Compound  System  Theory  Remark  Result
aqueous hydrolysis step [Si(C2H4NO2)(OH)4]⁻ + H2O → [Si(C2H4NO2)(OH)5]²⁻ + H⁺  ligand, in any protonation state: glycinate  LC-ωPBE-D3(BJ)/SMD//B3LYP-D4 with no outer waters and a literature proton hydration energy  the same calculation in ωB97M-V/SMD missed its lab check; the method's mean absolute error on like measurements is 4.1 log units  pK_a at 25 °C 25.5
conversion of aqueous [Al(OH)(H2O)5]²⁺ to [Al(OH)2(H2O)3]⁺ and H⁺ accompanied by loss of one H2O  -  ωB97M-V/C-PCM//B3LYP-D4 with no outer waters and a literature proton hydration energy  the same calculation in ωB97M-V/SMD missed its lab check  pK_a at 25 °C -3.5
loss of H⁺ from the neutral complex [Sb(C3H2O4)(OH)(H2O)2] to give [Sb(C3H2O4)(OH)2(H2O)]⁻ in water  ligand, in any protonation state: malonate  ωB97M-V/SMD//B3LYP-D4 with 12 explicit outer waters  this method missed its lab check; the method's mean absolute error on like measurements is 1.6 log units  pK_a at 25 °C 5.6; Δ_rG⦵(25 °C) 31.8 kJ/mol
the aqueous equilibrium [TaO(OH)3(H2O)2] ⇌ [TaO(OH)4(H2O)]⁻ + H⁺  -  DLPNO-CCSD(T)/CBS//B3LYP-D4 plus ωB97M-V/SMD solvation with no outer waters and a literature proton hydration energy  the same calculation in ωB97M-V/SMD missed its lab check; the method's mean absolute error on like measurements is 4.4 log units  pK_a at 25 °C 7.6
dissociation of protonated C10H16N2O8 in water (C10H17N2O8⁺ ⇌ C10H16N2O8 + H⁺)  ligand, in any protonation state: ethylenediaminetetraacetate  PBE0-D3(BJ)/SMD//B3LYP-D4 with no outer waters and a literature proton hydration energy  the same calculation in ωB97M-V/SMD missed its lab check; the method's mean absolute error on like measurements is 3.8 log units  pK_a at 25 °C 2.4
loss of H⁺ from the neutral complex [MoO2(C6H5O2)(OH)(H2O)] to give [MoO2(C6H4O2)(OH)(H2O)]⁻ in water  ligand, in any protonation state: catecholate  r²SCAN-D4/SMD//B3LYP-D4 with 12 explicit outer waters  the same calculation in ωB97M-V/SMD missed its lab check; the method's mean absolute error on like measurements is 2.6 log units  pK_a at 25 °C 5.0
acid dissociation [CoF(H2O)5]²⁺ ⇌ [CoF(OH)(H2O)4]⁺ + H⁺ in water  -  r²SCAN-D4/SMD//B3LYP-D4 with 12 explicit outer waters  the same calculation in ωB97M-V/SMD missed its lab check; the method's mean absolute error on like measurements is 2.6 log units  pK_a at 25 °C 1.9
aqueous equilibrium C10H14N2O8²⁻ ⇌ C10H13N2O8³⁻ + H⁺  ligand, in any protonation state: ethylenediaminetetraacetate  ωB97M-V/SMD//B3LYP-D4 with no outer waters and a literature proton hydration energy  this method missed its lab check; the method's mean absolute error on like measurements is 3.0 log units  pK_a at 25 °C 10.9; Δ_rG⦵(25 °C) 62.0 kJ/mol
aqueous equilibrium [LaF4(H2O)3]⁻ ⇌ [LaF4(OH)(H2O)]²⁻ + H2O + H⁺  -  ωB97M-V/SMD//B3LYP-D4 with 12 explicit outer waters  this method missed its lab check; the method's mean absolute error on like measurements is 1.6 log units  pK_a at 25 °C 18.0; Δ_rG⦵(25 °C) 102.9 kJ/mol
loss of H⁺ and H2O from [CaCl(H2O)6]⁺ to give [CaCl(OH)(H2O)4] in water  -  ωB97M-V/SMD//B3LYP-D4 with 12 explicit outer waters  this method missed its lab check; the method's mean absolute error on like measurements is 1.6 log units; a species may have a lower form  pK_a at 25 °C 12.3; Δ_rG⦵(25 °C) 70.4 kJ/mol
loss of H⁺ from the neutral complex [PO(OH)3] to give [PO2(OH)2]⁻ in water  -  r²SCAN-D4/SMD//B3LYP-D4 with 12 explicit outer waters  the same calculation in ωB97M-V/SMD missed its lab check; the method's mean absolute error on like measurements is 2.6 log units  pK_a at 25 °C -0.3
acid dissociation [RuF(OH)(H2O)4]²⁺ ⇌ [RuF(OH)2(H2O)3]⁺ + H⁺ in water  -  ωB97M-V/SMD//B3LYP-D4 with 12 explicit outer waters  this method missed its lab check; the method's mean absolute error on like measurements is 1.6 log units  pK_a at 25 °C 0.1; Δ_rG⦵(25 °C) 0.5 kJ/mol
conversion of aqueous [Sn(C3H4N2)(H2O)3]²⁺ to [Sn(C3H4N2)(OH)(H2O)]⁺ and H⁺ accompanied by loss of one H2O  ligand, in any protonation state: imidazole  PBE0-D3(BJ)/SMD//B3LYP-D4 with 12 explicit outer waters  the same calculation in ωB97M-V/SMD missed its lab check; the method's mean absolute error on like measurements is 2.2 log units  pK_a at 25 °C -1.2
deprotonation of aqueous [Cr(C2H3N3)(H2O)5]³⁺ to give [Cr(C2H3N3)(OH)(H2O)4]²⁺ and H⁺  ligand, in any protonation state: 1,2,4-triazole  LC-ωPBE-D3(BJ)/SMD//B3LYP-D4 with no outer waters and a literature proton hydration energy  the same calculation in ωB97M-V/SMD missed its lab check; the method's mean absolute error on like measurements is 4.1 log units  pK_a at 25 °C -1.9
aqueous equilibrium [NiCl3(H2O)3]⁻ ⇌ [NiCl3(OH)(H2O)]²⁻ + H2O + H⁺  -  LC-ωPBE-D3(BJ)/SMD//B3LYP-D4 with no outer waters and a literature proton hydration energy  the same calculation in ωB97M-V/SMD missed its lab check; the method's mean absolute error on like measurements is 4.1 log units; a species may have a lower form  pK_a at 25 °C 16.9
the aqueous equilibrium [InCl2(H2O)4]⁺ ⇌ [InCl2(OH)(H2O)3] + H⁺  -  ωB97M-V/SMD//B3LYP-D4 with no outer waters and a literature proton hydration energy  this method missed its lab check; the method's mean absolute error on like measurements is 4.1 log units  pK_a at 25 °C 3.2; Δ_rG⦵(25 °C) 18.2 kJ/mol
acid dissociation [TiO(H2O)5]²⁺ ⇌ [Ti(OH)3(H2O)3]⁺ + H⁺ in water  -  PBE0-D3(BJ)/SMD//B3LYP-D4 with no outer waters and a literature proton hydration energy  the same calculation in ωB97M-V/SMD missed its lab check; the method's mean absolute error on like measurements is 4.1 log units  pK_a at 25 °C -3.6
loss of H⁺ from the neutral complex [Fe(C2H6O7P2)(OH)(H2O)3] to give [Fe(C2H5O7P2)(OH)(H2O)3]⁻ in water  ligand, in any protonation state: 1-hydroxyethane-1,1-diphosphonate  PBE0-D3(BJ)/SMD//B3LYP-D4 with no outer waters and a literature proton hydration energy  the same calculation in ωB97M-V/SMD missed its lab check; the method's mean absolute error on like measurements is 4.1 log units  pK_a at 25 °C 3.5
loss of H⁺ from the neutral complex [Hf(C6H4O2)(OH)2(H2O)2] to give [Hf(C6H4O2)(OH)3(H2O)]⁻ in water  ligand, in any protonation state: catecholate  PBE0-D3(BJ)/SMD//B3LYP-D4 with no outer waters and a literature proton hydration energy  the same calculation in ωB97M-V/SMD missed its lab check; the method's mean absolute error on like measurements is 4.1 log units  pK_a at 25 °C 6.4
conversion of [MoO2(O2)(H2O)2] to [MoO2(O2)(OH)]⁻ in water by H⁺ dissociation coupled with H2O elimination  ligand, in any protonation state: peroxide  DLPNO-CCSD(T)/CBS//B3LYP-D4 plus ωB97M-V/SMD solvation with no outer waters and a literature proton hydration energy  the same calculation in ωB97M-V/SMD missed its lab check; the method's mean absolute error on like measurements is 4.4 log units  pK_a at 25 °C -3.2
C6H15NO3(aq) ⇌ H⁺(aq) + C6H14NO3⁻(aq)  ligand, in any protonation state: triethanolamine  r²SCAN-D4/SMD//B3LYP-D4 with no outer waters and a literature proton hydration energy  the same calculation in ωB97M-V/SMD missed its lab check; the method's mean absolute error on like measurements is 3.4 log units  pK_a at 25 °C 18.4
acid dissociation [Ni(OH)(H2O)5]²⁺ ⇌ [Ni(OH)2(H2O)4]⁺ + H⁺ in water  -  LC-ωPBE-D3(BJ)/SMD//B3LYP-D4 with no outer waters and a literature proton hydration energy  the same calculation in ωB97M-V/SMD missed its lab check; the method's mean absolute error on like measurements is 4.1 log units; a ligand is largely a radical, so the oxidation state is only formal  pK_a at 25 °C 2.9
aqueous-phase conversion of [WO2(C2H4NO2)(OH)2]⁻ to [WO3(C2H4NO2)(OH)]²⁻ with release of H⁺  ligand, in any protonation state: glycinate  PBE0-D3(BJ)/SMD//B3LYP-D4 with no outer waters and a literature proton hydration energy  the same calculation in ωB97M-V/SMD missed its lab check; the method's mean absolute error on like measurements is 4.1 log units  pK_a at 25 °C 14.6
acid dissociation [VO(C2HO4)(OH)(H2O)2]⁺ ⇌ [VO(C2O4)(OH)(H2O)2] + H⁺ in water  ligand, in any protonation state: oxalate  ωB97M-V/C-PCM//B3LYP-D4 with no outer waters and a literature proton hydration energy  the same calculation in ωB97M-V/SMD missed its lab check  pK_a at 25 °C -14.6